First-principles data

Within PBE+D3(BJ), ordered W0.5Mo0.5SSe (No. 187) ((0001) in-plane biaxial strain of +1.5%) is found to have an a-axis length of 3.262 Å, a c-axis lattice parameter of 12.35 Å, a density of 7.323 g/cm3, an average nearest-neighbour interatomic distance of 2.479 Å, a smallest first-neighbour distance of tungsten of 2.533 Å and a longest W bond length in the first coordination shell of 2.533 Å.

Within r²SCAN, Rb2PtC2 (No. 164) is found to have an average electron effective mass of 0.29 mₑ.

Within GGA-PBEsol, ordered In0.5Ga0.25Al0.25N (No. 82) (under +3% shear between [100] and [001]) is found to have an average nearest-neighbour interatomic distance of 1.967 Å, a smallest first-neighbour distance of nitrogen of 1.890 Å and a longest N bond length in the first coordination shell of 2.164 Å.

NbVC (No. 156) was studied in GGA-PBE, where its atomic volume equals 12.6 Å³/atom.

Within GW (G₀W₀@PBE), Zr2PtNiSn2 (No. 160) is found to have a calculated band-gap energy of 0.97 eV.

PbSnO2S (I4mm) was studied in LDA, where its density of states N(E) averaged over approximately EF ± 0.2 eV equals 0.354 states/eV per atom.

AlPS2Te2 (No. 5) was studied in PBE+D3, where its formation enthalpy equals -0.30 eV per atom.

TiMo (Cmmm) was studied in PET-OMAD-S (machine-learned potential), where its atomic volume equals 15.4 Å³/atom.

ordered Si0.25Ge0.75O2 (No. 71) was studied in GLLB-SC, where its average electron effective mass equals 0.31 mₑ.

AlB3N3P (No. 25) was studied in PET-OMat-S+D3(BJ) (machine-learned potential), where its formation enthalpy equals -0.59 eV per atom.

Ga4Al4P3As5 (Pm) (+1.6% uniaxial strain along [010]) was studied in RPBE, where its calculated direct gap Eg,dir equals 1.147 eV.

V2SSe2 (No. 164) (under an applied pressure of 2 GPa) was studied in PBE+D3(BJ) (remark: doubtful: the run may have ended in a false, metastable or unconverged electronic or spin state), where its change in cell volume equals -10.21 %.

NbSTe (No. 216) was studied in SevenNet-0 (machine-learned potential), where its atomic volume equals 24.9 Å³/atom.

Within LDA, B3N2As (P-6m2) is found to have a formation enthalpy of 0.36 eV per atom.

HfSnO4 (No. 13) was studied in GGA-PBE, where its formation enthalpy equals -2.51 eV per atom.

In2NP (No. 160) was studied in GGA-PBEsol, where its atomic volume equals 20.1 Å³/atom.

Within GGA-PBE, an ultrathin sheet of MnFePBr is found to have a net magnetization of 0.93 μB/atom.

Within PBE+D3(BJ), Ta2Mo2O11 (No. 166) (under an applied pressure of 2 GPa) (remark: without LO-TO splitting) is found to have a top zone-centre optical mode of 1041 1/cm.

GeSi13 (No. 160) was studied in MACE-MPA-0 (machine-learned potential) (remark: without LO-TO splitting), where its top zone-centre optical mode equals 420 1/cm.

TaNb2Mo3Co7 (R3m) was studied in SevenNet-l3i5 (machine-learned potential), where its elastic stiffness constant C44 equals 59.25 GPa, its Poisson's ratio from the Hill-averaged bulk and shear moduli equals 0.359, its vL (polycrystal) equals 5.704 km/s, its polycrystalline transverse sound velocity equals 2.675 km/s and its Debye characteristic temperature from elastic data equals 379.4 K.

Within GGA-PBEsol, CsZnBr3 (P63/mmc) (remark: without LO-TO splitting) is found to have a top zone-centre optical mode of 199 1/cm.

Within GGA-PBE, LaScAl2O6 (No. 14) (remark: without LO-TO splitting) is found to have a top zone-centre optical mode of 803 1/cm.

WMoS4 (Pm) (+0.5% biaxial strain in the (001) plane) was studied in PET-OMAD-S+D3(BJ) (machine-learned potential), where its E_strained − E_unstrained equals 0.792 meV per atom and its ⟨σ∥⟩ (tension positive) equals 1.535 GPa.

Within GGA-PBE, SrMgPt6O8 (Pm-3) (remark: doubtful) is found to have a density of states N(E) averaged over approximately EF ± 0.4 eV of 0.229 states/eV per atom.